First-principles data

amorphous InGaZnO4, In atom (bonded to 5 O; to 4 O without the defect; 3.61 Å from the defect) at an O vacancy (charge 0; the missing O was bonded to 1 In, 1 Ga and 2 Zn; nearest metals Ga at 1.8 Å, In at 2.3 Å, Zn at 2.5 Å, Zn at 2.5 Å and Zn at 3.2 Å); DFT-r2SCAN (remark: not checked against measurements; a learned potential made the glass; with the core hole its sign may differ); In 1s XPS binding energy shift (initial-state approximation) referenced to the mean of all In sites in the defect-free film 0.48 eV; In 1s BE shift (initial state only, same atom, defective minus pristine) -0.02 eV
amorphous In-Ga-Zn-O (In:Ga:Zn = 5:1:6), In atom (bonded to 6 O; to 5 O without the defect; 3.96 Å from the defect) at an O vacancy holding one H (charge +1; as H on metal; the missing O was bonded to 1 In and 3 Zn; nearest metals Zn at 1.8 Å, In at 2.1 Å, Zn at 2.4 Å, Zn at 2.4 Å and In at 3.6 Å); DFT-r2SCAN (remark: not checked against measurements; a learned potential made the glass; without the cell's charged background, about 0.2 eV higher per unit of positive charge; with the core hole its sign may differ); In 1s XPS binding energy shift (initial-state approximation) referenced to the mean of all In sites in the defect-free film 0.22 eV; In 1s BE shift (initial state only, same atom, defective minus pristine) -0.07 eV
amorphous In-Ga-Zn-O (In:Ga:Zn = 10:1:1), In atom (bonded to 5 O; 2.92 Å from the defect) at an O vacancy holding one H (charge +1; as H on metal; the missing O was bonded to 3 In; nearest metals In at 2.1 Å, In at 2.3 Å, In at 2.4 Å, In at 2.9 Å and Zn at 3.2 Å); DFT-r2SCAN (remark: not checked against measurements; a learned potential made the glass; without the cell's charged background, about 0.2 eV higher per unit of positive charge; with the core hole its sign may differ); In 1s XPS binding energy shift (initial-state approximation) referenced to the mean of all In sites in the defect-free film 0.24 eV; In 1s BE shift (initial state only, same atom, defective minus pristine) 0.08 eV
amorphous In2O3, In atom (bonded to 6 O; 2.51 Å from the defect) at interstitial H (charge -1; as a hydroxyl; nearest metals In at 2.4 Å, In at 2.5 Å, In at 2.6 Å, In at 2.8 Å and In at 3.1 Å); DFT-r2SCAN (remark: not checked against measurements; a learned potential made the glass; the structure isn't a minimum in HSE06; metals trap two of the electrons, and in HSE06 such forms are almost never as stable as charge +1; includes a lasting rearrangement of the glass; without the cell's charged background, about 0.2 eV higher per unit of positive charge; with the core hole its sign may differ); In 1s XPS binding energy shift (initial-state approximation) referenced to the mean of all In sites in the defect-free film 0.36 eV; In 1s BE shift (initial state only, same atom, defective minus pristine) 0.15 eV
amorphous In-Ga-Zn-O (In:Ga:Zn = 4:2:3), In atom (bonded to 5 O; to 4 O without the defect; 2.74 Å from the defect) at interstitial H (charge -1; as a hydroxyl; nearest metals Zn at 2.3 Å, Ga at 2.3 Å, Zn at 2.6 Å, Zn at 2.7 Å and In at 2.7 Å); DFT-r2SCAN (remark: not checked against measurements; a learned potential made the glass; metals trap two of the electrons, and in HSE06 such forms are almost never as stable as charge +1; without the cell's charged background, about 0.2 eV higher per unit of positive charge; with the core hole its sign may differ); In 1s XPS binding energy shift (initial-state approximation) referenced to the mean of all In sites in the defect-free film -0.15 eV; In 1s BE shift (initial state only, same atom, defective minus pristine) -0.22 eV
amorphous In-Ga-Zn-O (In:Ga:Zn = 4:1:1), In atom (bonded to 5 O; to 6 O without the defect; 2.27 Å from the defect) at an O vacancy (charge 0; the missing O was bonded to 3 In and 1 Ga; nearest metals Ga at 1.5 Å, In at 1.8 Å, In at 2.3 Å, In at 2.8 Å and In at 3.8 Å); DFT-r2SCAN (remark: not checked against measurements; a learned potential made the glass; with the core hole its sign may differ); In 1s XPS binding energy shift (initial-state approximation) referenced to the mean of all In sites in the defect-free film 0.75 eV; In 1s BE shift (initial state only, same atom, defective minus pristine) 0.17 eV
amorphous In-Ga-Zn oxide (In:Ga:Zn = 3:1:1), In atom (bonded to 6 O; 3.69 Å from the defect) at an O vacancy holding two H (charge 0; as two H on metals; the missing O was bonded to 2 In and 2 Zn; nearest metals Zn at 1.9 Å, In at 2.2 Å, Zn at 2.5 Å, In at 2.5 Å and Zn at 3.0 Å); DFT-r2SCAN (remark: not checked against measurements; a learned potential made the glass; with the core hole its sign may differ); In 1s XPS binding energy shift (initial-state approximation) referenced to the mean of all In sites in the defect-free film 0.09 eV; In 1s BE shift (initial state only, same atom, defective minus pristine) 0.11 eV
indium zinc oxide (amorphous, 2 In per 1 Zn), In atom (with a share of the trapped electrons; neighbours O at 2.12, 2.24, 2.31 and 2.32 Å; nearest metal In at 3.04 Å; 1.41 Å from the defect) at an O vacancy (charge 0; the missing O was bonded to 3 In; nearest metals In at 1.4 Å, In at 2.1 Å, In at 2.4 Å, In at 3.3 Å and In at 3.3 Å); DFT-r2SCAN (remark: not checked against measurements; a learned potential made the glass; with the core hole its sign may differ); In 1s XPS binding energy shift (initial-state approximation) referenced to the mean of all In sites in the defect-free film 0.66 eV; In 1s BE shift (initial state only, same atom, defective minus pristine) 0.54 eV
indium zinc oxide (amorphous, 1 In per 3 Zn), In atom (bonded to 6 O; 3.74 Å from the defect) at interstitial H (charge -1; as H on metal; nearest metals Zn at 1.6 Å, Zn at 1.7 Å, In at 2.7 Å, Zn at 2.7 Å and In at 2.8 Å); DFT-r2SCAN (remark: not checked against measurements; a learned potential made the glass; usually not the lowest form at this charge; without the cell's charged background, about 0.2 eV higher per unit of positive charge; with the core hole its sign may differ); In 1s XPS binding energy shift (initial-state approximation) referenced to the mean of all In sites in the defect-free film 0.01 eV; In 1s BE shift (initial state only, same atom, defective minus pristine) -0.01 eV
amorphous In-Ga-Zn oxide (In:Ga:Zn = 2:1:2), In atom (bonded to 5 O; 3.27 Å from the defect) at an O vacancy holding one H (charge +1; as H on metal; the missing O was bonded to 3 In; nearest metals In at 2.1 Å, In at 2.1 Å, In at 2.6 Å, In at 3.3 Å and Zn at 3.5 Å); DFT-r2SCAN (remark: not checked against measurements; a learned potential made the glass; without the cell's charged background, about 0.2 eV higher per unit of positive charge; with the core hole its sign may differ); In 1s XPS binding energy shift (initial-state approximation) referenced to the mean of all In sites in the defect-free film 0.04 eV; In 1s BE shift (initial state only, same atom, defective minus pristine) 0.06 eV
indium gallium oxide (amorphous, 3 In per 1 Ga), In atom (bonded to 6 O; 3.21 Å from the defect) at interstitial H (charge +1; as a hydroxyl; nearest metals In at 2.6 Å, In at 2.6 Å, Ga at 2.8 Å, In at 2.8 Å and In at 3.2 Å); DFT-r2SCAN (remark: not checked against measurements; a learned potential made the glass; includes a lasting rearrangement of the glass; without the cell's charged background, about 0.2 eV higher per unit of positive charge; with the core hole its sign may differ); In 1s XPS binding energy shift (initial-state approximation) referenced to the mean of all In sites in the defect-free film -0.12 eV; In 1s BE shift (initial state only, same atom, defective minus pristine) -0.02 eV
amorphous In-Ga-Zn-O (In:Ga:Zn = 1:1:2), In atom (bonded to 6 O; 3.98 Å from the defect) at an O vacancy holding two H (charge +2; as one H on metal and a hydroxyl; the missing O was bonded to 1 In and 3 Zn; nearest metals Zn at 2.0 Å, Zn at 2.0 Å, In at 2.1 Å, Zn at 2.4 Å and Zn at 3.6 Å); DFT-r2SCAN (remark: not checked against measurements; a learned potential made the glass; without the cell's charged background, about 0.2 eV higher per unit of positive charge; with the core hole its sign may differ); In 1s XPS binding energy shift (initial-state approximation) referenced to the mean of all In sites in the defect-free film 0.04 eV; In 1s BE shift (initial state only, same atom, defective minus pristine) 0.04 eV